When a defect pair of a vacancy on the tellurium sublattice and hydrogen at an interstitial site (V(Te)–H(i)) in CdTe (ground-state configuration in each charge state) is calculated with HSE06 (remark: the pair may not be bound; not checked against measurements), the variation in defect formation energy with Fermi level at the top of the valence band, charge state +3, isotropic volume change of +1.5% is -235 meV, the strain-induced change in formation energy of the defect in charge state +3 with the Fermi level at the valence band maximum, most favourable orientation, (001) biaxial strain of +2% is 16 meV, the formation enthalpy change of the defect in charge state +3 with uniaxial loading along [110] to -1% strain, preferred orientation, Fermi energy at the valence-band edge is 159 meV and the formation enthalpy change of the defect in charge state +3 with uniaxial loading along [110] to +1% strain, preferred orientation, Fermi energy at the valence-band edge is 5 meV.